DFT results

[DFT-PBE] cubic STO (Pm-3m, no. 221), biaxially strained by +2% in the (001) plane: E_strain = 10.15 meV atom⁻¹, avg. in-plane stress (+ = tension) = 6.255 GPa
[DFT-PBEsol] cubic potassium niobate (Pm-3m, no. 221), [001]–[110] shear strain: +0.75%: E_strain = 0.216 meV atom⁻¹, τ = 0.709 GPa
[DFT-PBE] rhombohedral MgZnO2 (R-3m, no. 166), biaxially strained by -0.5% in the (0001) plane: E_strain = 0.573 meV atom⁻¹, avg. in-plane stress (+ = tension) = -1.949 GPa
[DFT-PBEsol] orthorhombic Ag3Cu3Sn2 (Pmm2, no. 25), biaxially strained by -3% in the (001) plane: E_strain = 10.12 meV atom⁻¹, avg. in-plane stress (+ = tension) = -3.343 GPa
[PET-OMat-S (machine-learned potential)] tetragonal SrBeTiPb2 (P4/nmm, no. 129), +1.5% biaxial strain in (001), no Poisson relaxation: E_strain = 3.842 meV atom⁻¹, avg. in-plane stress (+ = tension) = 1.569 GPa
[DFT-r2SCAN] Al3GaO6 (Cm), +4.5% biaxial strain in the (010) plane, other dimensions held: E_strain = 54.43 meV atom⁻¹, avg. in-plane stress (+ = tension) = 18.16 GPa
[SevenNet-l3i5 (machine-learned potential)] orthorhombic In2GaAlSb4 (Pmm2, no. 25), biaxially strained by +1% in the (001) plane: E_strain = 1.042 meV atom⁻¹, avg. in-plane stress (+ = tension) = 0.502 GPa
[PET-OMat-S (machine-learned potential)] tetragonal PTO, biaxially strained by +1% in the (001) plane (remark: doubtful: it relaxed to a cell whose proportions differ from the given one's by over 8%): E_strain = 1.399 meV atom⁻¹, avg. in-plane stress (+ = tension) = 1.632 GPa
[MACE-MPA-0 (machine-learned potential)] SnPbGe2 (R3m), -0.5% uniaxial strain along [0001]: E_strain = 0.124 meV atom⁻¹, axial stress under uniaxial loading (tensile positive) = -0.261 GPa
[r2SCAN+rVV10] scheelite-type strontium molybdate, [001]–[110] shear strain: +1.5%: E_strain = 0.383 meV atom⁻¹, τ = 0.569 GPa
[EAM (force field)] FePt2Cu (Pmmm), +2% uniaxial strain along [010]: E_strain = 1.613 meV atom⁻¹, axial stress under uniaxial loading (tensile positive) = 2.099 GPa
[DFT (LDA)] delafossite PdCoO2, biaxially strained by +1% in the (0001) plane: E_strain = 2.298 meV atom⁻¹, avg. in-plane stress (+ = tension) = 4.012 GPa
[PET-OMAD-S (machine-learned potential)] tetragonal GePbCSn (P-4m2, no. 115), biaxially strained by -0.8% in the (001) plane: E_strain = 0.762 meV atom⁻¹, avg. in-plane stress (+ = tension) = -0.686 GPa
[PET-OMat-S (machine-learned potential)] orthorhombic In2GaSb3 (Imm2, no. 44), ε_[100] = +2.4%, uniaxial: E_strain = 3.050 meV atom⁻¹, axial stress under uniaxial loading (tensile positive) = 1.205 GPa
[MACE-MPA-0 (machine-learned potential)] Sc2GaAlO6 (P-6m2), -0.75% biaxial strain in the (10-10) plane: E_strain = 1.067 meV atom⁻¹, avg. in-plane stress (+ = tension) = -2.087 GPa
[DFT-PBEsol] GeSi2O6 (C2), +4.5% shear strain between [010] and [100]: E_strain = 2.162 meV atom⁻¹, τ = 1.181 GPa
[PET-MAD-S 1.6 (machine-learned potential)] β′-AuZn, biaxially strained by -2% in the (001) plane: E_strain = 0.899 meV atom⁻¹, avg. in-plane stress (+ = tension) = -0.408 GPa
[PET-OMAD-S (machine-learned potential)] monoclinic Pt4GeSi3 (Pm, no. 6), biaxially strained by +1% in the (001) plane: E_strain = 2.410 meV atom⁻¹, avg. in-plane stress (+ = tension) = 2.498 GPa
[WC] cubic Cs2YAgF6 (Fm-3m, no. 225), biaxially strained by +3% in the (110) plane: E_strain = 5.752 meV atom⁻¹, avg. in-plane stress (+ = tension) = 1.492 GPa
[DFT-PBEsol] rutile HfO2 (P42/mnm), -3% uniaxial strain along [100]: E_strain = 4.765 meV atom⁻¹, axial stress under uniaxial loading (tensile positive) = -3.924 GPa
[MACE-MPA-0 (machine-learned potential)] cubic Fe3AlH (Pm-3m, no. 221), ε_[110] = -1.6%, uniaxial: E_strain = 2.033 meV atom⁻¹, axial stress under uniaxial loading (tensile positive) = -4.267 GPa
[SevenNet-0 (machine-learned potential)] orthorhombic Sn8S2Se3Te3 (Pmm2, no. 25), biaxially strained by -2% in the (010) plane: E_strain = 3.018 meV atom⁻¹, avg. in-plane stress (+ = tension) = -0.797 GPa
[RPBE] rhombohedral InGaAl2O6 (R3, no. 146), ε_[0001] = -2%, uniaxial: E_strain = 3.509 meV atom⁻¹, axial stress under uniaxial loading (tensile positive) = -5.430 GPa
[DFT-PBEsol] orthorhombic Hf3ZrO8 (Amm2, no. 38), ε_[010] = -0.8%, uniaxial: E_strain = 0.583 meV atom⁻¹, axial stress under uniaxial loading (tensile positive) = -2.002 GPa